{"formula": "SiH3CH3* → SiH2CH3* + H* step on Si-terminated t-MoSi2(112) at a C6H6 precoverage of 1.8 nm⁻²", "case": "1.65 nm² of surface per periodic cell", "xc": "RPBE//rev-vdW-DF2", "remark": "not checked against measurements; an adsorbed state may be short-lived", "Δ_rE for separately adsorbed species [eV]": -0.50}
{"formula": "Si3N4(0001) (β phase, OH: 6.0 nm⁻², NH: 6.0 nm⁻²)", "case": "Cl atom (bonded to Si; accepting 2 H bonds from O) of intact adsorbed Si2Cl6, 0.67 nm⁻² coverage", "xc": "r2SCAN ΔSCF on r2SCAN+rVV10 geometries", "remark": "not checked against measurements; the surface is metastable, as it has a lower form; partly dissociated, with a bond stretched by over 18%; a bond of the surface opens", "Cl 2p3/2 BE shift (reference: Cl attached to Si in Si2Cl6 vapor) [eV]": -2.69, "Cl 2p3/2 binding-energy shift excluding final-state relaxation, relative to Cl bound to Si in gaseous Si2Cl6 [eV]": -1.36, "final-state relaxation contribution to the Cl 2p3/2 chemical shift from chlorine bonded to silicon in the free Si2Cl6 molecule [eV]": -1.33}